CdHgZn2Te2Se2 [P2] | AM05 | mixing energy relative to CdHgZn2Se4 and CdHgZn2Te4 in the P-42m structure 16.95 meV per atom